| Formula | Symmetry | System | Functional | γ_surf [J m⁻²] |
|---|---|---|---|---|
| Ca3YZn4 | #123 | (001) surface | r2SCAN | 0.97 |
| BaCdGa4O8 | #162 | (10-10) surface | r2SCAN | 1.23 |